Computed values

According to ωB97X-D3(BJ), the gas-phase protonolysis Ir(hfac)(CO)2 + HCOOH → Ir(HCOO)(CO)2 + Hhfac (Hhfac: hexafluoroacetylacetone (enol), hfac: hexafluoroacetylacetonate) has a length of the newly formed Ir–O bond in the first product of 2.12 Å, a first-product Mayer bond order for the newly created Ir–O bond of 0.88, a q_Hirshfeld(Ir) in product 1 of 0.12 e, a distance between the newly bonded H and O atoms in the second product of 0.99 Å and a Mayer bond index for the H-O bond formed in the second product of 0.88. At the ωB97X-D3(BJ) level, the gas-phase protolysis Ir(EtCp)(CO)2 + HCOOH → Ir(HCOO)(CO)2 + EtCpH (EtCpH: 1-ethylcyclopentadiene) shows a length of the newly formed Ir–O bond in the first product of 2.12 Å, a first-product Mayer bond order for the newly created Ir–O bond of 0.88, a q_Hirshfeld(Ir) in product 1 of 0.12 e, a distance between the newly bonded H and C atoms in the second product of 1.11 Å and a Mayer bond index for the H-C bond formed in the second product of 0.92.